non-crystalline Ga-Zn oxide of metal composition Ga:Zn = 5:1, O atom (neighbours Ga at 1.83 Å (which has 4 O), Ga at 1.87 Å (4 O), Ga at 1.99 Å (5 O)), melt-quench model no. 4, without defects, 1 eV smearing, energy calibration from the experimental ZnO peak position; LAK with a full core hole on r2SCAN geometries (remark: such values missed their lab check; a learned potential made the glass); O K-edge XAS peak position (5th of 5 peaks) 544.3 eV
Pd at the (10-11)[1-210] symmetric tilt grain boundary in hcp Ru, substituting on the most compressed Ru site, one solute atom per 0.66 nm²; r2SCAN meta-GGA (remark: this method missed its lab check); E_seg vs. substitutional solute in bulk Ru (E_seg < 0: segregation favored) -0.09 eV
In-Ga-Zn oxide (amorphous, 2:3:1 metal atomic ratio), O atom (neighbours Ga at 1.85 Å (which has 4 O), Ga at 1.88 Å (4 O), Ga at 2.00 Å (5 O)), melt-quench model no. 6, without defects, 1 eV smearing, energy calibration from the experimental ZnO peak position; r2SCAN with half a core hole (remark: not checked against measurements; a learned potential made the glass); cross-section at the top of the only O K-edge NEXAFS peak 1.26 Mb
N-decorated O vacancy near the interface of amorphous SiO2 on amorphous InGaZnO4 (interface model 2), within non-crystalline InGaZnO4, 1.3 Å from interface no. 2; HISS (remark: one site in one model; shallow levels aren't counted; the defect moves or rebonds away from this site; includes a wider rearrangement of the stack; a more oxidized form may be more stable); q(E_F = E_VBM), a-InGaZnO4 5 e
non-crystalline Ga-Zn oxide of metal composition Ga:Zn = 2:1, O atom (bonded to 2 Ga and 1 Zn; 2.59 Å from the defect) at interstitial H (charge -1; as H on metal; nearest metals Ga at 1.6 Å, Zn at 2.1 Å, Ga at 2.3 Å, Ga at 2.9 Å and Ga at 3.1 Å); LAK on r2SCAN geometries (remark: such values missed their lab check; a learned potential made the glass; usually not the lowest form at this charge; includes a lasting rearrangement of the glass); nuclear quadrupole coupling constant C_Q of ¹⁷O 3.12 MHz
α-cristobalite SiO2(101) with a single-silanol density of 4.9 nm⁻², band of the C-C stretch of CH bonded to two C and Ru (mixed with the bend of CH bonded to two C and Ru; the higher in wavenumber of 2 such; 2 modes per cell) at the reacting site after the step O-H* + RuCpEt(CO)2 → O-Ru(C5H5)(CO)2* + C2H6, 1.6 nm² surface cell; rev-vdW-DF2 (remark: such values missed their lab check in r2SCAN+rVV10; the product may have lower forms); intensity-weighted harmonic frequency ΣI_iω_i/ΣI_i 1346 1/cm
one indium atom incorporated substitutionally on the titanium sublattice 4.2 Å beneath the C49-TiSi2(021) surface terminated by silicon, a < c < b setting; rev-vdW-DF2 (remark: this method missed its lab check on pure metals; the real surface would probably be partly covered by its own adatoms); ΔE for host + InH3(g) → host with In in place of one Ti + 3/2 H2(g) + Ti(s) 3.12 eV
In-Ga-Zn oxide (amorphous, 1:4:1 metal atomic ratio), O atom (bonded to 1 In and 3 Ga; to 3 Ga without the defect; 3.33 Å from the defect) at an O vacancy (charge 0; the missing O was bonded to 1 In, 1 Ga and 2 Zn; nearest metals Zn at 1.7 Å, In at 1.7 Å, Zn at 1.8 Å, Ga at 2.4 Å and Ga at 3.6 Å); r2SCAN meta-GGA (remark: not checked against measurements; a learned potential made the glass; with the core hole its sign may differ); O 1s binding energy shift in the initial-state approximation, relative to the O mean in the pristine film 0.49 eV; initial-state chemical shift of the O 1s XPS binding energy from the same atom's defect-free value 0.32 eV
AlN (aluminum nitride), silver at the aluminum position (AgAl), defect charge of -2; HSE06 (partly with r2SCAN force constants) + T-matrix (remark: not checked against measurements; the defect's scattering is probably a little low; a charged defect's resonance can depend on the cell's size; from a small supercell, whose images affect the defect strongly); lowest-lying phonon scattering resonance frequency, phase-shift derived, sharp or broad 2.6 THz
zircon-type hafnium silicate, phosphorus at the silicon position complexed with titanium at the hafnium position (PSi–TiHf), charge 0, C2v symmetry, local vibrational mode: the highest of 2; PBEsol at r2SCAN's lattice (remark: its lab check passed, but had no case like this; may lie within the host's longitudinal optical band); vibrational frequency in the harmonic approximation 1116 1/cm
gas-phase Nb(N(CH3)2)5 + CH3OH → Nb(N(CH3)2)4(CH3O) + HN(CH3)2; transition-state theory with Eckart tunneling on PW6B95-D3(BJ)//ωB97X-D3(BJ) (remark: the same calculation in ωB97M-V missed its lab check on rates; overstated, as the saddle lies below the reactants); log10 k_HPL at 100 °C (k in cm³/molecule/s) -15.0; log10 k_HPL at 200 °C (k in cm³/molecule/s) -15.1; log10 k_HPL at 300 °C (k in cm³/molecule/s) -15.1; log10 k_HPL at 400 °C (k in cm³/molecule/s) -15.1
β-gallium oxide (space group C2/m, no. 12), lithium at the gallium position complexed with nitrogen at the oxygen position (LiGa–NO), charge +2, at a 3-fold site of O and a 4-fold site of Ga, C1 symmetry, local vibrational mode: the 2nd highest of 3, an asymmetric O-N-O stretch; r2SCAN meta-GGA (remark: its lab check passed, but had no case like this); vibrational frequency in the harmonic approximation 971 1/cm; harmonic mode frequency ω (80-site supercell, Brillouin zone sampled at one point) 968 1/cm; ν̃_harm (¹⁴N → ¹⁵N at the defect's N) 950 1/cm
Nb-doped MgZnO2 (Pmc2₁) with 3.12% of the Zn sites replaced by Nb (6.6×10²⁰ cm⁻³), ordered-alloy model without spin-orbit coupling, periodic arrangement of neutral dopant atoms, undoped bulk r2SCAN cell dimensions; r2SCAN meta-GGA (remark: not checked against measurements); average minority-spin Nb d-level energy in the conduction band above the valence-band edge 5.44 eV; minimum energy of the minority-spin Nb d band within the conduction band, measured from the valence-band edge 5.26 eV; top of the minority-spin-channel Nb d band inside the conduction band, referenced to the VBM 5.94 eV; filling fraction of the minority-spin Nb d level resonant with the conduction band 0.0 %; Nb site projection of the spin-minority Nb d-derived conduction-band state 57 %
O vacancy near the interface of amorphous Al2O3 on one-layer WSe2, 5.8 Å into the amorphous Al2O3 from interface 1, total charge +1, reaction: H in the O vacancy → the vacancy + H on a nearby anion; r2SCAN+rVV10 + harmonic transition-state theory (remark: one path at one site in one model; only H's modes are counted; no tunnelling; not checked against measurements); hydrogen-to-deuterium isotope effect on the forward reaction rate at 125 °C 1.8; hydrogen-to-deuterium isotope effect on the forward reaction rate at 400 °C 1.5
InGaZnO4 (IGZO) (space group P2/m, no. 10), manganese at the gallium position (MnGa), Ga and Zn ordered in rows, charge -1, spin 5/2, about Cs symmetry, nucleus: In with 6 O at 2.15 to 2.22 Å, 3.63 Å from the atom with the most spin, mean of 2 alike; DD-PBE0 on HSE06 geometries (remark: the isotropic part lacks core polarization); Fermi contact hyperfine parameter a of ¹¹⁵In 10.1 MHz; anisotropic ¹¹⁵In hyperfine interaction constant b (A∥ = a + 2b) 0.47 MHz
[VO(C6H6O7)(OH)(H2O)]⁰(aq), distorted octahedral, singlet, ligand bound by 1 alcohol O and 2 carboxyl O, protonated at carboxyl O ×2; ligand, in any protonation state: citrate; B3LYP-D4/C-PCM with no outer waters; highest normal-mode frequency (harmonic) 3800 1/cm
non-crystalline In-Zn oxide of metal composition In:Zn = 1:1, In atom (bonded to 5 O; 3.80 Å from the defect) at an O vacancy (charge +2; the missing O was bonded to 1 In and 3 Zn; nearest metals In at 1.9 Å, Zn at 2.2 Å, Zn at 2.6 Å, Zn at 3.0 Å and Zn at 3.3 Å); LAK on r2SCAN geometries (remark: such values missed their lab check, which had only other elements; a learned potential made the glass; includes a lasting rearrangement of the glass; the sign means little, as η is near 1); ¹¹⁵In quadrupolar coupling constant C_Q -231 MHz
ordered Hf0.5Zr0.5O2 (space group Pc, no. 7), yttrium at the zirconium position complexed with a missing oxygen atom (YZr–VO), on the O sublattice with 1 Hf and 2 Zr neighbours, average bond length 2.11 Å, total magnetization 0 μB for q = +1 and 1 μB for q = 0; HSE06 + one-dimensional multiphonon theory (remark: from an extrapolated curve; other routes probably dominate; such values missed their lab check badly, and real capture can be far faster); direct multiphonon electron capture cross-section at 300 K, charge state +1 6.9e-15 cm²; direct multiphonon electron capture cross-section at 150 K, charge state +1 8.1e-15 cm²; direct multiphonon electron capture cross-section at 450 K, charge state +1 6.6e-15 cm²; nonradiative electron capture coefficient at 300 K, direct multiphonon emission, for a center initially in charge state +1 6e-08 cm³/s; E_a of the electron capture cross section around 300 K, defect initially in charge state +1 0.00 eV
Ag substituted at the Ti position in non-crystalline TiB2, site average; PBEsol on r2SCAN geometries (remark: not checked against measurements; a learned potential made the glass; sites were chosen for an easy hop of the host's atom); energy barrier for hopping into an adjacent Ti vacancy 0.84 eV
tetragonal strontium titanate (space group I4/mcm, no. 140), ruthenium at the titanium position (RuTi), charge -1, spin 1/2, about C4h symmetry, nucleus: O with 1 Ti at 1.84 Å, 1 Ru at 2.03 Å and 4 Sr at 2.75 to 2.78 Å, 2.03 Å from the atom with the most spin, mean of 2 alike; HSE06 hybrid DFT (remark: some of the distortion may be the host's own); isotropic part of the ¹⁷O hyperfine tensor 0.68 MHz; anisotropic ¹⁷O hyperfine coupling constant b (A∥ = a + 2b) 0.62 MHz; ¹⁷O nuclear quadrupole coupling e²Qq/h -2.76 MHz; η_Q 0.00; Voronoi spin population of the atom -0.002 electrons; N_p↑ − N_p↓ in the atom's PAW sphere -0.002 electrons
gaseous Zn(NHtBu), name: (tert-butylamido)zinc; binary-encounter-Bethe (BEB) theory on G0W0 levels//ωB97X-D3(BJ) (remark: not checked against measurements); Maxwell-averaged electron ionisation rate coefficient ⟨σv⟩ at T_e = 2 eV 7.6e-16 m³/s; Maxwell-averaged electron ionisation rate coefficient ⟨σv⟩ at T_e = 3 eV 4.7e-15 m³/s; Maxwell-averaged electron ionisation rate coefficient ⟨σv⟩ at T_e = 5 eV 2.6e-14 m³/s; Maxwell-averaged electron ionisation rate coefficient ⟨σv⟩ at T_e = 10 eV 1.3e-13 m³/s
clean InP(110) surface, reaction H2O(g) → OH* + H* (dissociative adsorption; OH goes to the In atom and H to the P atom) at two bonded surface atoms (bare In and bare P), cell area 1.47 nm²; r2SCAN+rVV10; product bond length r(O–In) for the newly formed bond 2.20 Å; product bond length r(H–P) for the newly formed bond 1.42 Å
HfO2 (hafnium oxide) (space group Pca21, no. 29), nitrogen at the oxygen position complexed with strontium at the hafnium position (NO–SrHf), charge +1, at a 3-fold site of O, C1 symmetry, local vibrational mode: the only one; HSE06 at r2SCAN's lattice (remark: its lab check passed, but had no case like this; the structure may be metastable in r2SCAN); vibrational frequency in the harmonic approximation 998 1/cm
bare Cu(111), Al atom (in C2H6Al; bonded to 2 C, and to 3 Cu of the surface) of the adsorbed product of the step AlHMe2 → AlMe2* + H*, coverage 1.14 per nm²; r2SCAN ΔSCF on r2SCAN+rVV10 geometries (remark: its lab check passed, but had no case like this; its calibration, in a metal, may not carry over; the product may have lower forms); E_B(Al 2p3/2) (E_F = 0, calibrated to one experimental line) 72.46 eV